Calculated properties

TiVS3Se in P3m1, No. 156
functional: r2SCAN+D3(BJ)
density of states within about 0.2 eV of the Fermi energy: 0.303 states/eV per atom
DOS spin polarization near E_F: 56.29 %
G_Hill: 26.92 GPa
Young's modulus E in the Hill approximation: 66.38 GPa
stiffness matrix element C11: 127.3 GPa
stiffness matrix element C12: 41.58 GPa

CaNi3ZnAl in P2/m, -1.5% uniaxial strain along [100], other dimensions held
functional: HISS
density of states within about 0.2 eV of the Fermi energy: 0.357 states/eV per atom
E_strained − E_unstrained: 1.719 meV atom⁻¹
tension-positive uniaxial stress: -2.591 GPa

AlTa4 in I4/m, No. 87
functional: DFT-HSE06
density of states within about 0.2 eV of the Fermi energy: 0.407 states/eV per atom

Al2ZnTa in I4/mmm, No. 139
functional: DFT-r2SCAN
density of states within about 0.2 eV of the Fermi energy: 0.371 states/eV per atom
avg. Fermi velocity v_F: 5.211 10⁵ m/s
direction-averaged Drude plasma frequency: 4.281 eV
in-plane Drude plasma frequency: 4.426 eV
Drude ħω_p (c-axis component): 3.973 eV
⟨ρλ⟩ (orientational average): 15.13 10⁻¹⁶ Ω m²

V3WSi3Ge in Pm, No. 6
functional: BEEF-vdW
density of states within about 0.2 eV of the Fermi energy: 0.633 states/eV per atom

IrTiSc in P-62m, No. 189
functional: DFT (LDA)
density of states within about 0.2 eV of the Fermi energy: 1.183 states/eV per atom

tantalum(IV) selenide in R-3m, No. 166, biaxially strained by +1% in the (0001) plane
functional: DFT (LDA)
density of states within about 0.2 eV of the Fermi energy: 0.592 states/eV per atom
avg. Fermi velocity v_F: 4.581 10⁵ m/s

AlMnTe in F-43m, No. 216
functional: DFT (LDA)
remark: not the ground state
density of states within about 0.2 eV of the Fermi energy: 1.125 states/eV per atom
avg. Fermi velocity v_F: 3.162 10⁵ m/s
DOS spin polarization near E_F: -56.38 %
highest spin magnetic moment among all atomic sites: 3.399 μ_B

Al3Cu2La in P6/mmm, No. 191
functional: DFT-HSE06
density of states within about 0.2 eV of the Fermi energy: 0.258 states/eV per atom

PtPd2Cu in P4/mmm
functional: r2SCAN-L
density of states within about 0.2 eV of the Fermi energy: 0.962 states/eV per atom
avg. Fermi velocity v_F: 3.767 10⁵ m/s

Ta3Ti in P4/nmm, No. 129, at the lattice parameters of TiV3
functional: DFT-PBEsol
density of states within about 0.2 eV of the Fermi energy: 1.268 states/eV per atom

ScTa3Zr2 in P-62m, on the lattice of ScHf3Zr2
functional: r2SCAN+SOC
density of states within about 0.2 eV of the Fermi energy: 1.248 states/eV per atom